Q: What does r2SCAN+rVV10 give for the (010) facet of Ag2GeTe2Se (space group Imm2, No. 44)?
A: The work function is 5.02 eV.